r²SCAN run on HfTaVC2 (R3m), neutral point defect v_Hf, 35-atom cell finished: density of states within about 0.4 eV of the Fermi level = 0.466 states/eV per atom